Computed values

MoAs2 (I4/mmm) by vdW-DF-C09 (remark: doubtful) => mean Fermi velocity 5.517 10⁵ m/s
Pb4Zr2Sb2O13 (Imm2) by r2SCAN => hole mass (harmonic mean over directions) 0.961 m_e
Sc2Se2Te, 2D sheet by PBE (remark: doubtful) => ionization potential 5.35 eV
MgCo6P4 (P-6m2), -1% [0001] uniaxial strain by PBEsol => density of states within about 0.4 eV of the Fermi level 0.571 states/eV per atom, energy relative to the unstrained cell 0.678 meV/atom, uniaxial stress, positive in tension -2.282 GPa